Computed values

r2SCAN, with a whole hole run on β-Ga2O3 (C2/m), element: O, hole: whole finished: O K-edge E0 (first inflection, FCH) = 533.5 eV, energy of the first absorption maximum at the oxygen K edge in the full-core-hole (FCH) approximation = 534.7 eV, absorption cross-section at the first O K-edge peak with a full core hole = 1.221 Mb, energy of the strongest O K-edge peak (full core hole) = 534.7 eV
r2SCAN, with a whole hole run on Ni3O8 (R-3, #148), element: O, hole: whole (remark: may be 1 to 2 eV off in a magnet with no gap) finished: O K-edge E0 (first inflection, FCH) = 533.0 eV, energy of the first absorption maximum at the oxygen K edge in the full-core-hole (FCH) approximation = 533.4 eV, energy of the strongest O K-edge peak (full core hole) = 533.4 eV
r2SCAN, with a whole hole run on pseudobrookite-type aluminium titanate, element: O, hole: whole finished: O K-edge E0 (first inflection, FCH) = 530.9 eV, energy of the first absorption maximum at the oxygen K edge in the full-core-hole (FCH) approximation = 531.4 eV, absorption cross-section at the first O K-edge peak with a full core hole = 0.326 Mb, energy of the strongest O K-edge peak (full core hole) = 538.6 eV